Simulation summary

formula; space group; theory; calculated least direct gap [eV]; calculated band gap with spin-orbit coupling [eV]; calculated least direct gap with spin-orbit coupling [eV]
tetragonal Bi₂PtRuZr₂; I-42d; HSE06; 1.18; 1.09; 1.09